Computed values

| compound | symmetry | theory | bulk modulus [GPa] |
|---|---|---|---|
| PbSi2N4 | I-42d, tetragonal | SevenNet-0 (machine-learned potential) | 151 |